First-principles data

an O vacancy with added 2 H near the interface of amorphous Al2O3 on amorphous InGaZn4O7, 6.4 Å into the amorphous InGaZn4O7 from interface 1; hybrid DFT (HSE06) (remark: one site in one model; the passivant doesn't stay bonded at the defect; a nearby site is lower; a lower state of another sort isn't counted; includes a wider rearrangement of the stack; not checked against measurements); H binding energy, positive when bound, referenced to 2 separate H_i 6.9 Å into a-InGaZn4O7, EF at the CBM of a-InGaZn4O7: -0.19 eV